Task: estimate the DFT (r2SCAN) result for the (010) face of monoclinic Tl2B2Se7 (C2/c, No. 15).
Answer: surface energy 0.1 J/m2